Simulation summary

orthorhombic Ta3W6NbNi2 (space group Immm), in the unit cell of Ta3W6NbMo2
functional: LDA
density of states within about 0.4 eV of the Fermi level: 0.885 states/eV per atom

trigonal Hf2Ti2SSe7 (space group P3m1), under biaxial strain of -1% in the (0001) plane
functional: rVV10
density of states within about 0.4 eV of the Fermi level: 0.287 states/eV per atom
energy relative to the unstrained cell: 1.785 meV/atom
mean in-plane stress, positive in tension: -1.274 GPa

monoclinic Sc2ZrPdPt2 (space group C2/c), under biaxial strain of -1% in the (001) plane
functional: HSE06
density of states within about 0.4 eV of the Fermi level: 0.381 states/eV per atom
energy relative to the unstrained cell: 3.027 meV/atom
mean in-plane stress, positive in tension: -2.597 GPa

orthorhombic FeP2 (space group Immm)
functional: r2SCAN
remark: doubtful: it relaxed to a cell whose proportions differ from the given one's by over 8%
density of states within about 0.4 eV of the Fermi level: 0.302 states/eV per atom
highest zone-centre vibration of the computed cell: 429.8 cm⁻¹